DFT results

AgSr2 (Pnnm) / r²SCAN / maximum distance from Ag to its first-shell neighbors: 3.205 Å
Al2Ag2Mg (C2/m), +1.2% isotropic strain within the (001) plane / r²SCAN / maximum distance from Ag to its first-shell neighbors: 3.081 Å / perpendicular strain ε⊥ along the (001) normal: -1.597 %